Calculated properties

Q: What does r2SCAN+rVV10 give for the etch step H2O2(g) → H2O (near the surface, with no covalent bond to it) + O (on a further Si and a further H), with the surface's Si-H parted (the first reaction of H2O2 near the Si-Si back bond of (*Si)Si(OH)3; once the site has reacted with 2 H2O) on Si(111), with one H on each top Si atom (1.15 nm² cell) (remark: not checked against measurements)?
A: The adsorption energy before reaction (negative if bound) is -0.63 eV and the reaction energy (from the separated reactants to the product) is -4.90 eV.

Q: What does HSE06-D3(BJ)//r2SCAN+rVV10 give for the reaction O-SiH2I* + O3 → O-SiHI(OOOH)* (oxidant's insertion; following O-H* + SiH2I2 → O-SiH2I* + HI; the grafted Si is bonded to one O of the surface) on silanol-terminated SiO2(101) in the α-cristobalite structure, α_OH = 4.9 OH/nm² (single silanols only) (1.63 nm² supercell) (remark: not checked against measurements)?
A: The adsorption energy before reaction (negative if bound) is -0.16 eV and the reaction energy (from the separated reactants to the product) is -3.79 eV.